Calculated properties

WTaCN (space group Pmn21)
functional: mBEEF
remark: doubtful: it includes the strain energy of another functional's geometry
formation energy: -0.3 eV per atom